Simulation summary

V$_2$ZnGa (P4/mmm, #123); DFT (r2SCAN); imaginary part of the dielectric constant due to interband transitions at 0.5 eV: 20; imaginary part of the dielectric constant due to interband transitions at 0.75 eV: 15; imaginary part of the dielectric constant due to interband transitions at 1 eV: 12; imaginary part of the dielectric constant due to interband transitions at 1.25 eV: 13; imaginary part of the dielectric constant due to interband transitions at 1.5 eV: 18; imaginary part of the dielectric constant due to interband transitions at 2 eV: 24
ordered Sr$_{0.5}$Ca$_{0.5}$Ni$_5$ (Pmmm, #47); DFT (r2SCAN); main component V$_{zz}$ of the EFG tensor at Sr: 4.87 ×10²¹ V/m²; Sr quadrupolar asymmetry parameter η$_Q$: 0.06; Sr NQCC (absolute value): 35.9 MHz; highest-frequency Sr NQR line: 5.99 MHz; main component V$_{zz}$ of the EFG tensor at Ca: 2.45 ×10²¹ V/m²; Ca quadrupolar asymmetry parameter η$_Q$: 0.01
C$_9$H$_5$Cl$_3$N$_2$O (P2$_1$/c, #14); r²SCAN+rVV10; mean Bader atomic volume of carbon: 9.1 Å³; mean Bader atomic volume of hydrogen: 6.0 Å³; mean Bader atomic volume of oxygen: 14.1 Å³; mean Bader atomic volume of nitrogen: 15.2 Å³; mean Bader atomic volume of chlorine: 29.2 Å³
Sc$_5$Bi$_4$Te (I4/m, #87); r²SCAN+rVV10; L* (CIELAB colour): 72; redness (a*): 0.00; b* (CIELAB color): -1; CIE 1976 a,b chroma: 1